{"formula": "C8H6F8N4O8", "sg": "P21/c", "xc": "r²SCAN+rVV10", "number of 2p electrons per carbon atom in filled states": 1.9, "centroid of the occupied C 2p PDOS (E_VBM = 0) [eV]": -6.16, "number of 1s electrons per hydrogen atom in filled states": 0.6, "centroid of the occupied H 1s PDOS (E_VBM = 0) [eV]": -5.92, "number of 2p electrons per oxygen atom in filled states": 4.4, "centroid of the occupied O 2p PDOS (E_VBM = 0) [eV]": -2.81}
{"formula": "Rb2ReBr5Cl", "sg": "I4mm", "xc": "r²SCAN+rVV10", "number of 3p electrons per chlorine atom in filled states": 5.5, "centroid of the occupied Cl 3p PDOS (E_VBM = 0) [eV]": -2.86}